formula & symmetry & system & theory & calculated band gap [eV] & lab value \\
\hline
HgZn4S5 & I-4 & +1.6% biaxial strain in the (001) plane, other dimensions held & r2SCAN0 & 3.4 & - \\
wurtzite ZnSe & - & - & BLYP & 0.9 & band gap 2.83 eV (wurtzite, 300 K, direct) \\
TiVCu2Ge4 & P4mm & - & HSE & 0.0 & - \\
In5AlAs2Sb4 & P3m1 & +2% biaxial strain in the (0001) plane, other dimensions held & GGA-PBEsol & 0.0 & - \\
In2Sn2BiSb & P-4m2 & - & HSE & 0.0 & - \\
Nb4N4S3O & P1 & - & GGA-PBEsol & 0.0 & - \\
Hf2ScN & P6_3/mmc & -2.4% uniaxial strain along [11-20] & r2SCAN+SOC & 0.0 & - \\
rhombohedral InSe & - & at 4.5 GPa & GW (G0W0@PBEsol) & 1.2 & InSe (rhombohedral, R3m) at ambient pressure: band gap 1.32 eV (indirect) \\
ScAs3Se6 & R3m & - & HSE06+D3(BJ) & 1.0 & - \\
BaCuInSi2 & I-4m2 & - & HSE & 0.0 & - \\
LiLuSiCO6 & R3 & - & HSE & 5.8 & - \\
WTi3N4 & P3m1 & - & MS0 & 0.0 & - \\
Sr3In2O5Se & P4/mmm & on the lattice of Ba3In2O5Se & r²SCAN & 0.5 & - \\
2H-SiGe & - & at 4 GPa & r2SCANh & 1.0 & Si0.5Ge0.5 (alloy, amorphous): optical gap 1.43 eV (film, hydrogenated a-Si,Ge:H, about 50 at.% Ge, magnetron sputtered, Tauc plot) \\
BaTiN2 & P4/nmm & on the lattice of BaHfN2 & sX-LDA & 1.6 & - \\
LiLaRhSb & F-43m & - & DD-r2SCANH & 1.0 & - \\